Computed values

When LuGa2AlO6 [Cm] (-3% biaxial strain in the (001) plane) is calculated with DFT (PBE), the strain energy per atom is 19.68 meV atom⁻¹ and the mean in-plane stress σ_∥ (positive = tensile) is -8.811 GPa.
We ran SevenNet-l3i5+D3(BJ) (machine-learned potential) on CsCl-type CsAu ([001] axis strained uniaxially by -2.4%) and found that its strain energy per atom is 1.304 meV atom⁻¹ and its axial stress under uniaxial loading (tensile positive) is -0.454 GPa.
When K2BaMgP2O8 [P-3m1, trigonal] (biaxially strained by -1.5% in the (0001) plane) is calculated with r2SCAN meta-GGA, the strain energy per atom is 4.970 meV atom⁻¹ and the mean in-plane stress σ_∥ (positive = tensile) is -3.736 GPa.
When θ-Al2O3 [C2/m] (+4.5% uniaxial strain along [010], other dimensions held) is calculated with PET-OMAD-S+D3(BJ) (machine-learned potential), the strain energy per atom is 21.76 meV atom⁻¹ and the axial stress under uniaxial loading (tensile positive) is 15.73 GPa.
We ran DFT-LDA on PbSn2O3 [P4/nmm, tetragonal] ([001] axis strained uniaxially by -1.5%) and found that its strain energy per atom is 0.418 meV atom⁻¹ and its axial stress under uniaxial loading (tensile positive) is -0.574 GPa.
We ran DFT (PBEsol) on Rh5B4 [P63/mmc, hexagonal] ([11-20] axis strained uniaxially by -1%) and found that its strain energy per atom is 0.675 meV atom⁻¹ and its axial stress under uniaxial loading (tensile positive) is -1.937 GPa.
We ran PET-OMat-S+D3(BJ) (machine-learned potential) on Ga4Te3S [P3m1, trigonal] (biaxially strained by -2% in the (0001) plane) and found that its strain energy per atom is 6.679 meV atom⁻¹ and its mean in-plane stress σ_∥ (positive = tensile) is -1.993 GPa.
When ScPb2TaO6 [Pmm2, orthorhombic] (+2% biaxial (001) strain at constant perpendicular cell length) is calculated with CHGNet 0.3.0 (machine-learned potential), the strain energy per atom is 9.928 meV atom⁻¹ and the mean in-plane stress σ_∥ (positive = tensile) is 5.354 GPa.